Calculated properties

Compound  Functional  Remark  Result
hexagonal magnesium boron nitride (101̄0)/orthorhombic molybdenum trioxide (100)  r2SCAN+rVV10  -  W_sep 0.74 J m-2; shortest film–substrate distance 2.04 Å; interfacial dipole -2.37 eV
Ag(111) on Sc2O3(110) (bixbyite structure)  r2SCAN+rVV10  this method failed a lab check: a work of adhesion's change between two substrates  W_sep 0.83 J m-2; work of adhesion (lesser of the work of separation and twice the metal surface energy) 0.83 J m-2; θc 109 degrees
orthorhombic yttrium scandate (100)/cubic lanthanum aluminate (110)  r2SCAN+rVV10  -  W_sep 3.23 J m-2; shortest film–substrate distance 1.93 Å; interfacial dipole -0.48 eV
tetragonal indium(001)/orthorhombic dimolybdenum carbide (010)  r2SCAN+rVV10  -  W_sep 2.83 J m-2; shortest film–substrate distance 2.37 Å; contact potential difference -0.26 eV
cubic ZrMo₂(111)/hexagonal molybdenum disulfide (0001)  r2SCAN+rVV10  this method failed a lab check: work of separation  W_sep 2.52 J m-2
cobalt(0001) on top of beryllium oxide (112̄0)  r2SCAN+rVV10  this method failed a lab check: a work of adhesion's change between two substrates  W_sep 0.82 J m-2; work of adhesion (lesser of the work of separation and twice the metal surface energy) 0.82 J m-2; θc 133 degrees
P63/mmc PtSb(10-10) on Cmcm Y3Ge4(001)  r2SCAN+rVV10  -  W_sep 1.94 J m-2; shortest film–substrate distance 2.48 Å; contact potential difference 1.64 eV
tetragonal NbPd₃(112)/orthorhombic Cu₃Sn(100)  r2SCAN+rVV10  -  W_sep 3.46 J m-2; shortest film–substrate distance 2.66 Å; contact potential difference 0.21 eV
orthorhombic magnesium orthosilicate (100)/orthorhombic Cu₃AsS₄(110)  r2SCAN+rVV10  -  W_sep 0.45 J m-2; shortest film–substrate distance 2.08 Å; interfacial dipole -0.37 eV
Ru(0001) on Si3N4(0001) (α-silicon nitride structure)  r2SCAN+rVV10  this method failed its lab check  W_sep 2.57 J m-2; work of adhesion (lesser of the work of separation and twice the metal surface energy) 2.57 J m-2; θc 102 degrees
I4/mmm TiH2(112) on F-43m TiPtSn(110)  r2SCAN+rVV10  this method failed a lab check: work of separation  W_sep 2.53 J m-2
Pm-3m SrTiO3(100) on I41/a SrZnF4(001)  r2SCAN+rVV10  -  W_sep 1.35 J m-2; shortest film–substrate distance 2.05 Å; interfacial dipole -0.30 eV
palladium(001) on top of molybdenum monocarbide (101̄0)  r2SCAN+rVV10  -  W_sep 4.49 J m-2; work of adhesion (lesser of the work of separation and twice the metal surface energy) 4.20 J m-2; θc 0 degrees; separation between the metal and substrate slabs 1.75 Å
orthorhombic molybdenum diphosphide (010)/hexagonal SrPd₅(112̄1)  r2SCAN+rVV10  -  W_sep 2.81 J m-2; shortest film–substrate distance 2.18 Å; contact potential difference 0.80 eV
hexagonal cadmium selenide (101̄0)/orthorhombic cesium sulfide (101)  r2SCAN+rVV10  -  W_sep 0.39 J m-2; shortest film–substrate distance 2.42 Å; interfacial dipole 1.88 eV
rhombohedral Ba₂BiSbO₆(112̄0)/cubic platinum diarsenide (110)  r2SCAN+rVV10  -  W_sep 1.04 J m-2; shortest film–substrate distance 1.79 Å; interfacial dipole -0.55 eV